Computed values

HSE06 hybrid DFT predicts that missing oxygen atom in amorphous In-Ga-Zn oxide with In, Ga and Zn in the atomic ratio 1:1:2 (EF = E_CBM, μ = ½E(O₂)) (remark: a learned potential made the glass; not checked against measurements) has an inter-sample standard deviation of the lowest formation energy plus the long-range migration barrier, charge state +2 of 0.20 eV.
r2SCAN+rVV10 gives La,Si-codoped polar orthorhombic (Pca2_1) HfO₂ with La on 6.25% and Si on 3.12% of the cation sites and compensating vacancies on 1.56% of the O sites (fully relaxed (zero stress), one Hf₂₉La₂SiO₆₃ SQS realization, single ferroelectric domain, Voigt axes 1 ∥ long lattice vector and 3 ∥ P counted from fluorite) (remark: a more distorted form of the stress-free polar phase is lower) a clamped-ion term e33^(0) of 0.54 C m⁻², an internal-strain contribution to the piezoelectric constant e33 of -1.76 C m⁻² and a clamped-ion elastic constant C33 of 439 GPa.
HSE06 hybrid DFT predicts that an O vacancy with added F near the interface of amorphous SiO2 on amorphous InGaZnO4 (model 2) (3.4 Å into the amorphous InGaZnO4 from interface 2) (remark: one site in one model; not checked against measurements) has an Eb (positive if bound) vs. interstitial F 7.0 Å into amorphous InGaZnO₄, EF at the conduction band minimum of amorphous InGaZnO₄ of 1.82 eV.
DFT-LDA gives perovskite SrTiO3 ((111) film at -0.5% biaxial strain, space group P-1, pseudocubic axes a ≤ b ≤ c) (remark: the same calculation in r2SCAN+rVV10 missed its lab check; functionals disagree on whether it's polar; r2SCAN+rVV10 missed a lab check of how strain shifts anatase's soft mode; omits the quantum motion that keeps real SrTiO3 non-polar) an ω_soft (E ∥ a) of 70 1/cm, a soft-mode frequency along the b axis of 70 1/cm, a c-axis soft-mode frequency of 94 1/cm, a soft-mode share of the a-axis lattice permittivity of 0.36, a soft-mode dielectric strength normalised to the sum over all polar phonons (E ∥ b) of 0.66 and a soft-mode fraction of the ionic dielectric constant along c of 0.83.
r2SCAN meta-GGA predicts that interstitial H in amorphous In-Ga-Zn oxide (In:Ga:Zn = 2:2:1) (charge -1, as a hydroxyl whose O is bonded to In at 2.08 Å, In at 2.26 Å, In at 2.59 Å, with the next O 1.78 Å from H) (remark: a learned potential made the glass; this method's wavenumbers just missed their lab check) has a harmonic O-H stretching frequency of 3305 1/cm, a d(O–H) of 0.986 Å and a H Bader charge of 0.61 e.
PBEsol ΔSCF on r2SCAN+rVV10 geometries predicts that a Hf atom (bonded to 4 F, and to 2 O of the surface) of intact adsorbed HfF4 on hydroxylated monoclinic HfO2(-111), with 2.3 terminal OH and 2.3 bridging OH per nm² (coverage 0.76 per nm²) (remark: its lab check passed, but had no case like this; its calibration, in a metal, may not carry over; less sure for a transition metal in a compound) has a Hf 4f7/2 binding energy (referenced to the vacuum level of the adsorbate-free surface, calibrated to one measured line) of 21.91 eV.
r2SCAN meta-GGA predicts that a defect pair of substitutional carbon on the oxygen site and substitutional carbon on the oxygen site in beta-gallia (q = +2, 3-fold coordinated O site, host O–Ga bond lengths 1.84–1.94 Å) (remark: such values missed their lab check) has an initial-state chemical shift of the oxygen 1s binding energy for one atom 4.2 Å from the centre of the defect, referenced to the perfect lattice of 0.89 eV.
RPBE//rev-vdW-DF2 predicts that the reaction IrCl* + H* → Ir* + HCl* on Al/Ir-terminated IrAl(110) (remark: this method puts whole depositions too far uphill) has an energy of reaction with all species adsorbed separately of 1.82 eV.
r2SCAN meta-GGA predicts that a Ga atom (bonded to 4 O; 2.69 Å from the defect) at an O vacancy holding two H (charge +2; as one H on metal and a hydroxyl; the missing O was bonded to 3 Ga; nearest metals Ga at 1.6 Å, Ga at 2.0 Å, Ga at 2.7 Å, Ga at 3.4 Å and Ga at 3.4 Å) in a-GaZnO (Ga:Zn = 2:1) (remark: not checked against measurements; a learned potential made the glass; includes a lasting rearrangement of the glass; without the cell's charged background, about 0.2 eV higher per unit of positive charge; with the core hole its sign may differ) has an initial-state gallium 1s core-electron binding energy minus its mean value in the film without defects of 0.38 eV and a Ga 1s binding energy shift without final-state effects, relative to the same atom in the absence of the defect of -0.27 eV.
HSE06 hybrid DFT predicts that substitutional phosphorus on the sulfur site in cubic cadmium(II) sulfide (F4̄3m) (μi = μi(pure element) for every species) (remark: not checked against measurements) has a ΔHf (EF = E_VBM + Eg/2) of 2.53 eV, a favoured charge state with the Fermi energy at the middle of the band gap of -1 e, a formation energy at the VBM for charge state +2 of 1.72 eV, a formation energy at the VBM for charge state +1 of 2.15 eV, a formation energy at the VBM for charge state 0 of 2.75 eV and a formation energy at the VBM for charge state -1 of 3.58 eV.
transition-state theory on RPBE//r2SCAN+rVV10 predicts that the etch step (*N)SiF3 + HCl(g) → *NH + SiClF3(g) (HCl breaking the last Si-N back bond; once the site has reacted with 2 HF) on amorphous Si₃N₄ surface terminated with 4.3 NH₂ and 4.3 NH per nm² (Si site with initial Si-F bond lengths of 1.58, 1.58 and 1.58 Å and Si-N of 1.67 Å, cleavage of the 1.67 Å bond, 1.16 nm² surface cell) (remark: r2SCAN+rVV10 missed its lab check on barriers; its edge-sharing tetrahedra may be unusually reactive; one patch of a glass that a learned potential made; one site of one small amorphous model; the surface is metastable, as it has a lower form) has a base-10 logarithm of the reaction rate in s⁻¹ per unoccupied site, starting from the gaseous reactant at 1 Torr and 25 °C of -13.5, a base-10 logarithm of the reaction rate in s⁻¹ per unoccupied site, starting from the gaseous reactant at 1 Torr and 250 °C of -6.9 and a base-10 logarithm of the reaction rate in s⁻¹ per unoccupied site, starting from the gaseous reactant at 1 Torr and 600 °C of -3.4.
optB88-vdW//r2SCAN+rVV10 gives tetrakis(tert-butoxo)hafnium adsorbed on a full inhibitor layer of trimethoxy(propyl)silane (bound by Si(nPr)(OMe)3 → SiC6H15O3* + ½ H2; 1.9 per nm²), less one molecule per cell, on clean Ru(0001) (surface cell area 1.57 nm²) (remark: not checked against measurements) a non-dissociative adsorption energy (negative if bound) of -1.53 eV.